r²SCAN run on hexagonal WC [P-6m2], dilute Ga solute finished: enthalpy of solution of Ga substituting for C = 5.43 eV, enthalpy of solution of Ga substituting for C at the solubility limit = 5.54 eV, change in supercell volume on replacing one carbon atom with gallium = 11.1 Å3